Ga1 Ir1 Sr1 Zn2 (P4/mmm, no. 123) | r2SCAN | plasma frequency 2.68 eV | Fermi-surface rms average of vF 3.92 ×10⁵ m/s | figure of merit ρ0λ 33.6 ×10⁻¹⁶ Ω m² | lowest plasma frequency ωp 2.62 eV | largest intraband plasma frequency 2.81 eV | ρ × λ (best axis) 31.4 ×10⁻¹⁶ Ω m²